DFT (r2SCAN) predicts that an O atom (bonded to 1 Ga and 3 Zn; to 1 Ga and 2 Zn without the defect; 2.62 Å from the defect) at an O vacancy holding one H (charge -1; as H on metal; the missing O was bonded to 2 Ga and 1 Zn; nearest metals In at 2.0 Å, In at 2.1 Å, In at 2.4 Å, Ga at 2.8 Å and Ga at 3.5 Å) in glassy InGaZnO4 (remark: not checked against measurements; a learned potential made the glass; it may ionize in a larger cell; metals trap two of the electrons, and in HSE06 such forms are almost never as stable as charge +1; without the cell's charged background, about 0.2 eV higher per unit of positive charge; with the core hole its sign may differ) has a ΔEB(O 1s, initial state) with respect to the pristine-film O average of -0.21 eV and an initial-state ΔBE(O 1s) vs. the same atom without the defect of 0.46 eV.